DFT results

## In4PbBi3 (I4/mcm), (213) surface
r²SCAN results
adsorption energy of whole H2O in r2SCAN: -0.25 eV